Calculated properties

Formula; Space group; Method; Magnetic moment [μB per atom]
Rb4Ce3SbSe8; R-3m; r2SCAN+rVV10; 0.06
VNi5Ga4; P4/mmm; r²SCAN; 0.21
Rb3Th2PuSe6; C2/m; r2SCAN+rVV10; 0.00
Rb2LiCrBr6; P-3m1; r2SCAN+U+rVV10; 0.00
Ta3VMn4; P4/mmm; r²SCAN; 0.20
ScRu6Ga5; Immm; r²SCAN; 0.15
Rb2CuCdF6; P4/mmm; r²SCAN; 0.00
LaFe2GeN; Cmcm; r²SCAN; 0.00
Ba2GaF8; P-1; r²SCAN; 0.09
Zr2CoZn; Amm2; r²SCAN; 0.00
K2PaF6; P4_2/mnm; r²SCAN; 0.11
Fr2LiPuI6; Fm-3m; r2SCAN+U; 0.50
CeGdCu2O2Te2; P4mm; r²SCAN; 0.00
SrPb2MnBr8; P2/m; r2SCAN+U+rVV10; 0.00
PuB12 (plutonium dodecaboride); Fm-3m; r²SCAN; 0.00
CsNaWF6; P-31c; r2SCAN+U; 0.22
CsEuSiS4; P2_12_12_1; r2SCAN+rVV10; 0.86
GdAuAs2; Pnma; r²SCAN; 0.00
NbSeS; R3m; r2SCAN+rVV10; 0.00
ZrNbV2Ge2; P4mm; r²SCAN; 0.00
Hf5Mn4Ga; P4/mmm; r²SCAN; 0.00
Cr6MnFe; P4/mmm; r²SCAN; 0.14
TaNb5Te12; C2/m; r2SCAN+rVV10; 0.00
USn2S4; Pbam; r2SCAN+rVV10; 0.29